compound; space group; method; remark; ΔE_f [eV/atom]
AlLaZnIn2; I4mm; DFT-HSE06; -; -0.5
CaCdBi; I4/mmm; DFT-PBEsol; -; -0.5
Na2CaHfTe4; P2/m; rev-vdW-DF2; -; -1.1
TaGaSeCl4; C2; r²SCAN+rVV10; -; -1.2
Ti3V2CrN6; C2/m; DFT-r2SCAN; -; -1.5
CaTlO6Cl; P312; r²SCAN+D3(BJ)-ATM; -; -0.5
GaAlS2Se; Cm; PET-OMAD-S (machine-learned potential); -; -0.8
Heusler NbRu2Ga; Fm-3m; DFT-PBEsol; -; -0.5
Ga4Te3Se; P3m1; MACE-MPA-0+D3(BJ) (machine-learned potential); -; -0.4
Ba4Au; Pm-3m; vdW-DF-C09; -; -0.1
SrCuRuGe2; I-4m2; MACE-MPA-0 (machine-learned potential); -; -0.4
Al3Au4Zn; P4/mmm; DFT-r2SCAN; -; -0.3
PdCu4Sn; F-43m; vdW-DF-cx; -; -0.1
CsNa2As; R-3m; rev-vdW-DF2; doubtful: it includes the strain energy of another functional's geometry; -0.4
BaCaSe2; P6_3/mmc; RPA@r²SCAN; -; -2.3
ZrIr2Ga; I4/mmm; MS1; -; -0.8
TiIr2Ga; P4/mmm; WC; doubtful: it includes the strain energy of another functional's geometry; -0.7
SrAgZnAl2; Imm2; DFT-PBEsol; -; -0.2
Nb3C; Cmcm; DFT-HSE06; -; -0.2
Cu2ZnSnS2Se2; Fmm2; r²SCAN+D3(BJ)-ATM; -; -0.5
NiInSn; Ima2; PET-OMat-S (machine-learned potential); -; -0.1
ZnLaAg2; R-3m; PET-OMAD-S (machine-learned potential); -; -0.2
TaAu2Cu; P4mm; DFT (LDA); -; 0.0
La2Rh4ZnGe3; P-4m2; TPSS; doubtful: it includes the strain energy of another functional's geometry; -0.8